At the DFT (PBEsol) level, InBa3O [Pm-3m, cubic] shows a ħω_p (directional average) of 3.327 eV, a mean ρ0 × λ over crystal directions of 15.95 10⁻¹⁶ Ω m², a ν (Hill average) of 0.292, a longitudinal sound speed in the polycrystalline material of 3.245 km s⁻¹, an aggregate shear-wave velocity VS of 1.758 km s⁻¹ and a Debye characteristic temperature from elastic data of 184.3 K. According to DFT (PBEsol), Ga2Ba [Fd-3m, cubic] has a ħω_p (directional average) of 5.364 eV, a mean ρ0 × λ over crystal directions of 12.43 10⁻¹⁶ Ω m², a ν (Hill average) of 0.204, a longitudinal sound speed in the polycrystalline material of 3.740 km s⁻¹, an aggregate shear-wave velocity VS of 2.281 km s⁻¹ and a Debye characteristic temperature from elastic data of 261.0 K. At the DFT (PBEsol) level, Y2Ta2GeSi [P4mm] shows a ħω_p (directional average) of 3.126 eV, an unscreened plasma frequency along c of 3.059 eV, a mean ρ0 × λ over crystal directions of 13.57 10⁻¹⁶ Ω m², a product of resistivity and electron mean free path in the ab plane of 12.97 10⁻¹⁶ Ω m² and a ρλ product along [001] of 14.96 10⁻¹⁶ Ω m². According to DFT (PBEsol), ScGa3Al2 [P-3m1] (on the lattice of YGa3Al2) (remark: doubtful) has a ħω_p (directional average) of 4.268 eV, a basal-plane Drude plasma energy ħω_p of 4.723 eV, a mean ρ0 × λ over crystal directions of 24.08 10⁻¹⁶ Ω m² and a ρλ product along [001] of 34.13 10⁻¹⁶ Ω m². At the DFT (PBEsol) level, GaIn2Te2Se [P-3m1, trigonal] (+3% biaxial strain in the (11-20) plane) shows a ħω_p (directional average) of 6.100 eV, a mean ρ0 × λ over crystal directions of 12.41 10⁻¹⁶ Ω m², an elastic strain energy of 11.48 meV per atom and an average in-plane stress (tensile positive) of 2.423 GPa. At the r2SCAN meta-GGA level, WTiB [Cmcm, orthorhombic] (remark: doubtful) shows a ħω_p (directional average) of 4.673 eV. According to r2SCAN meta-GGA, Ti2Ru [Cmcm] (remark: doubtful) has a ħω_p (directional average) of 3.974 eV. According to DFT (PBEsol), TaZr3N [Pm-3m, cubic] has a ħω_p (directional average) of 4.738 eV, a mean ρ0 × λ over crystal directions of 11.15 10⁻¹⁶ Ω m², a ν (Hill average) of 0.281, a longitudinal sound speed in the polycrystalline material of 5.652 km s⁻¹, an aggregate shear-wave velocity VS of 3.119 km s⁻¹ and a Debye characteristic temperature from elastic data of 397.6 K. According to DFT (PBEsol), MgRh3B [Pm-3m] has a ħω_p (directional average) of 4.499 eV, a mean ρ0 × λ over crystal directions of 9.841 10⁻¹⁶ Ω m², a ν (Hill average) of 0.270, a longitudinal sound speed in the polycrystalline material of 6.320 km s⁻¹, an aggregate shear-wave velocity VS of 3.546 km s⁻¹ and a Debye characteristic temperature from elastic data of 495.4 K. According to DFT (PBEsol), Cu4RhW [F-43m, cubic] has a ħω_p (directional average) of 3.698 eV, a mean ρ0 × λ over crystal directions of 11.25 10⁻¹⁶ Ω m², a ν (Hill average) of 0.315, a longitudinal sound speed in the polycrystalline material of 5.457 km s⁻¹, an aggregate shear-wave velocity VS of 2.836 km s⁻¹ and a Debye characteristic temperature from elastic data of 411.1 K. According to r2SCAN meta-GGA, L12 SnNi3 (remark: doubtful: two programs disagree under PBEsol) has a ħω_p (directional average) of 1.680 eV. According to DFT (PBEsol), W4TiSc [F-43m, cubic] has a ħω_p (directional average) of 4.114 eV, a mean ρ0 × λ over crystal directions of 14.93 10⁻¹⁶ Ω m², a ν (Hill average) of 0.328, a longitudinal sound speed in the polycrystalline material of 4.959 km s⁻¹, an aggregate shear-wave velocity VS of 2.508 km s⁻¹ and a Debye characteristic temperature from elastic data of 323.0 K.